Simulation summary

hexagonal GaN, complex of Al incorporated on the Ga sublattice and a vacant Ga site (AlGa–VGa), charge 0, spin 3/2, about Cs symmetry, nucleus: Ga with 4 N at 1.92 to 1.96 Å, 1.92 Å from the atom with the most spin, mean of 2 alike, the higher in isotropic coupling's size of 2 such / DD-PBE0 on HSE06 geometries (remark: the isotropic part lacks core polarization) / isotropic hf interaction constant a of ⁶⁹Ga -30.3 MHz / axial hyperfine coupling constant b of ⁶⁹Ga (with A∥ = a + 2b) -0.46 MHz